Computed values

r2SCAN + T-matrix and Boltzmann transport run on wurtzite beryllium monoxide (P6_3mc, No. 186), Si(Be) defect, defects of charge +2 at 1×10²⁰ cm⁻³, no scattering by free electrons or holes, mean over crystal directions (remark: this method missed its lab check on dopants that give free carriers; the defect's scattering is probably a little low) finished: lattice thermal conductivity (LTC) at T = 200 K = 312 W/mK, lattice thermal conductivity (LTC) at T = 400 K = 145 W/mK, lattice thermal conductivity (LTC) at T = 600 K = 98.8 W/mK
PBEsol (partly with r2SCAN force constants) + T-matrix and Boltzmann transport run on 4H-carborundum, P(i) defect, 4H, q = +1, n_def = 1×10²⁰ cm⁻³, without phonon-carrier scattering, isotropic average (remark: the same calculation in r2SCAN missed its lab check on dopants that give free carriers; the defect's scattering is probably a little low; from a small supercell, whose images affect the defect strongly) finished: lattice thermal conductivity (LTC) at T = 200 K = 234 W/mK, lattice thermal conductivity (LTC) at T = 400 K = 109 W/mK, lattice thermal conductivity (LTC) at T = 600 K = 76.9 W/mK
r2SCAN + T-matrix and Boltzmann transport run on wurtzite zinc monoxide (P6_3mc, No. 186), Cd(Zn) defect, neutral defects, 1 × 10²⁰ cm⁻³, directionally averaged (remark: this method missed its lab check) finished: lattice thermal conductivity (LTC) at T = 200 K = 50.7 W/mK, lattice thermal conductivity (LTC) at T = 400 K = 25.2 W/mK, lattice thermal conductivity (LTC) at T = 600 K = 16.3 W/mK
PBEsol (partly with r2SCAN force constants) + T-matrix and Boltzmann transport run on ZB indium monophosphide, Fe(In) defect, 1×10^20 uncharged defects per cm³, each with 5 unpaired electrons (remark: the same calculation in r2SCAN missed its lab check; leaves out scattering by the defect's spin or reorientation) finished: lattice thermal conductivity (LTC) at T = 200 K = 40.8 W/mK, lattice thermal conductivity (LTC) at T = 400 K = 21.5 W/mK, lattice thermal conductivity (LTC) at T = 600 K = 13.8 W/mK
r2SCAN + T-matrix and Boltzmann transport run on ZnInGaO4 (IGZO) (R3m, No. 160), Ca(Zn) defect, ordered structure, neutral defects, concentration 1 × 10²⁰ cm⁻³, directionally averaged (remark: this method missed its lab check; the real, disordered material conducts heat much less well) finished: lattice thermal conductivity (LTC) at T = 200 K = 36.8 W/mK, lattice thermal conductivity (LTC) at T = 400 K = 15.9 W/mK, lattice thermal conductivity (LTC) at T = 600 K = 10.3 W/mK
r2SCAN + T-matrix and Boltzmann transport run on alpha-aluminium oxide, Sb(Al) defect, defects of charge +2 at 1×10²⁰ cm⁻³, no scattering by free electrons or holes, mean over crystal directions (remark: this method missed its lab check on dopants that give free carriers; the defect's scattering is probably a little low) finished: lattice thermal conductivity (LTC) at T = 200 K = 46.3 W/mK, lattice thermal conductivity (LTC) at T = 400 K = 21.4 W/mK, lattice thermal conductivity (LTC) at T = 600 K = 14.7 W/mK
HSE06 (partly with r2SCAN force constants) + T-matrix and Boltzmann transport run on diamond-cubic germanium (Fd-3m, No. 227), Ni(i) defect, neutral defects at 1e20 cm⁻³ (remark: the same calculation in r2SCAN missed its lab check; rough, as an atom is too loosely held to be harmonic) finished: lattice thermal conductivity (LTC) at T = 200 K = 67.9 W/mK, lattice thermal conductivity (LTC) at T = 400 K = 35.9 W/mK, lattice thermal conductivity (LTC) at T = 600 K = 24.6 W/mK
HSE06 (partly with r2SCAN force constants) + T-matrix and Boltzmann transport run on cubic diamond (carbon), In(C) defect, 1 × 10^20 defects per cm^3, each with charge +1 and 2 unpaired electrons, no phonon scattering by free carriers (remark: the same calculation in r2SCAN missed its lab check on dopants that give free carriers; leaves out scattering by the defect's spin or reorientation; rough, as its spin state depends on the k-points) finished: lattice thermal conductivity (LTC) at T = 200 K = 557 W/mK, lattice thermal conductivity (LTC) at T = 400 K = 376 W/mK, lattice thermal conductivity (LTC) at T = 600 K = 358 W/mK
PBEsol (partly with r2SCAN force constants) + T-matrix and Boltzmann transport run on monoclinic gallia, As(Ga) defect, q = +2 defects on Ga(oct) sites at 1E20/cm³, excl. free-carrier scattering, directional avg. (remark: the same calculation in r2SCAN missed its lab check on dopants that give free carriers; the defect's scattering is probably a little low) finished: lattice thermal conductivity (LTC) at T = 200 K = 25.2 W/mK, lattice thermal conductivity (LTC) at T = 400 K = 11.5 W/mK, lattice thermal conductivity (LTC) at T = 600 K = 7.56 W/mK
r2SCAN + T-matrix and Boltzmann transport run on wurtzite GaN (P63mc), Pb on Ga's site, charge +1, no free-carrier scattering, 1e20 defects/cm³, averaged over directions (remark: this method missed its lab check on dopants that give free carriers; the defect's scattering is probably a little low) finished: lattice thermal conductivity (LTC) at T = 200 K = 131 W/mK, lattice thermal conductivity (LTC) at T = 400 K = 80.4 W/mK, lattice thermal conductivity (LTC) at T = 600 K = 60.0 W/mK
r2SCAN + T-matrix and Boltzmann transport run on periclase (magnesium monoxide), Co(Mg) defect, 1E20 defects/cc, defect charge +1, free-carrier scattering off (remark: this method missed its lab check on dopants that give free carriers; the defect's scattering is probably a little low) finished: lattice thermal conductivity (LTC) at T = 200 K = 73.0 W/mK, lattice thermal conductivity (LTC) at T = 400 K = 34.9 W/mK, lattice thermal conductivity (LTC) at T = 600 K = 22.4 W/mK
PBEsol (partly with r2SCAN force constants) + T-matrix and Boltzmann transport run on bixbyite In2O3 (Ia-3), C on O's site, charge +4, C relaxed off the site, like an interstitial beside a vacancy, no free-carrier scattering, 1e20 defects/cm³ (remark: the same calculation in r2SCAN missed its lab check on dopants that give free carriers; the defect's scattering is probably a little low; the change in the bonds probably reaches beyond the atoms calculated; rough, as an atom is too loosely held to be harmonic) finished: lattice thermal conductivity (LTC) at T = 200 K = 11.8 W/mK, lattice thermal conductivity (LTC) at T = 400 K = 6.62 W/mK, lattice thermal conductivity (LTC) at T = 600 K = 4.85 W/mK